We ran r2SCAN+rVV10 on the etch step (*Si)SiH2F + H(g) → *Si• + SiH3F(g) (H• breaking the last Si-Si back bond) on (111)-oriented silicon in which every top surface atom carries one H atom (in-plane cell area of 1.15 nm²) (remark: not checked against measurements) and found that its E_ads of the reactant (negative if bound) is -0.04 eV, its relative energy of the separated products (separated reactants = 0) is -1.02 eV, its reaction energy from separated reactants to adsorbed products is -1.23 eV and its desorption energy of the gas-phase product is 0.21 eV. We ran r2SCAN+rVV10 on OH adsorbed on AlN(10-10), with one OH on each top Al and one H on each top N (coverage 1.08 per nm², intact) (remark: the surface is metastable, as it has a lower form; at best metastable, as a reacted form is lower in r2SCAN+rVV10; a bond of the surface opens) and found that its minimum O-Al distance between adsorbate O and surface Al is 1.80 angstrom, its shortest O-H···O hydrogen bond length, from surface H to acceptor O is 1.96 angstrom and its maximum change in O–H bond length upon adsorption is -0.015 angstrom.